First-principles data

Compound  Symmetry  Method  Result
Sc2MnH6  Fm-3m  r²SCAN  theoretical density 3.65 g/cm³; formation energy ΔE_cp relative to the most competing phases 6 meV/atom; crystal binding energy relative to isolated atoms 3.34 eV per atom; DOS(E_F) 0.36 per eV per atom
monoclinic W2As3  C2/m  r²SCAN  shear modulus 86 GPa; Young's modulus of elasticity 215 GPa